Simulation summary

gas-phase ligand exchange Ru(acac)2(CO)2 + Al(CH3)2Cl → Ru(acac)Cl(CO)2 + Al(acac)(CH3)2, acac: acetylacetonate; ωB97X-D3(BJ) (ωB97X-V for some structures); molar entropy of the transition structure for elementary step 1 of 2 on the singlet PES relative to the separated reactants (298 K, 1 bar) -197.9 J/(mol K); ZPE correction to the TS enthalpy relative to the isolated reactants (singlet surface, step 1 of 2) -0.1 kJ/mol